First-principles data

r²SCAN+U gives MoO6SnSr2 (space group P21/c) (remark: without LO-TO splitting) a top zone-centre optical mode of 780 cm-1. r²SCAN+rVV10 gives Ga2InSb3 (space group Cc) (calculated at 300 K) a lattice contribution to the thermal conductivity along a within one grain of size 100 nm of 5.0 W/mK, a phonon thermal conductivity in the b direction inside one 100 nm grain of 4.3 W/mK and a lattice thermal conductivity κ_L of an individual 100 nm crystallite along the c axis of 4.8 W/mK. r²SCAN+U predicts that Mg2MoO4 (space group P4122) (calculated at 600 K) has a κ_lat (a axis) of 7.1 W/mK, a lattice thermal conductivity along the b axis of 7.1 W/mK and a lattice thermal conductivity κ_l in the c direction of 6.6 W/mK. r²SCAN+rVV10 predicts that Ag3Bi3MnSe8 (space group R-3m) (calculated at 300 K) (remark: metallic, and in good metals electrons carry most of the heat; the lattice part leaves out scattering by electrons, so may be too high) has a κ_lat (a axis) of 0.95 W/mK, a lattice thermal conductivity along the b axis of 0.95 W/mK and a lattice thermal conductivity κ_l in the c direction of 0.71 W/mK. PBEsol+SOC predicts that antiperovskite CSnY3 has a plasma frequency ω_p of 3.1 eV, an rms electron speed at E_F of 0.45 ×10⁶ m/s, an ω_log of 19 meV, a root-mean-square phonon energy ħω_2 weighted by electron–phonon coupling of 28 meV, a λ⟨(ħω)²⟩ of 170 meV² and a λ-weighted median phonon energy of 18 meV. DFT-r2SCAN gives Cl2O2U (space group Pnma) a mean vibrational wavenumber of the U sublattice of 132 cm-1, a mean vibrational wavenumber of the O sublattice of 413 cm-1 and a mean vibrational wavenumber of the Cl sublattice of 172 cm-1. HSE06+SOC gives hole transport in AuF4Rb (space group I4/mcm) (remark: The holes are so heavy that they may hop rather than move in bands, which the calculation assumes) a S (600 K, doping 1e+18 cm⁻³) of 838 μV K⁻¹, a S (600 K, doping 1e+19 cm⁻³) of 639 μV K⁻¹, a S (600 K, doping 1e+20 cm⁻³) of 440 μV K⁻¹ and a S (600 K, doping 1e+21 cm⁻³) of 238 μV K⁻¹. r²SCAN+rVV10 predicts that BaGaAlS4 (space group P4/nbm) has a phonon cutoff frequency of 501 cm-1, a highest LO phonon frequency at Γ of 501 cm-1, a mean phonon frequency of 227 cm-1, a Debye temperature from the mean phonon frequency of 436 K, a maximum phonon gap of 49 cm-1 and a vibrational energy at 0 K of 42.3 meV per atom. DFT-r2SCAN gives BiCaClO2 (space group P21/m) an effective longitudinal optical phonon frequency of 43 meV. r²SCAN+U and HSE06 gives langasite-type Mn3O14P2Pb3Te an optical permittivity ε_opt of 3.49, a real part of the refractive index of 1.87, a double refraction of 0.006, a sub-bandgap reflectance of 0.092, an electronic polarizability of 36.5 Å³ per formula unit and a highest polar LO phonon frequency of 1100 cm-1. DFT-r2SCAN gives Bi2La2O12Ti3 (space group Fmm2) a calculated minimum vertical gap between the valence and conduction bands of 2.71 eV and a calculated fundamental gap including spin–orbit effects of 2.55 eV. HSE06+SOC predicts that holes in Sr3In2O6 (space group I4/mmm) has a S (900 K, doping 1e+18 cm⁻³) of 675 μV K⁻¹, a S (900 K, doping 1e+19 cm⁻³) of 477 μV K⁻¹, a S (900 K, doping 1e+20 cm⁻³) of 280 μV K⁻¹ and a S (900 K, doping 1e+21 cm⁻³) of 102 μV K⁻¹.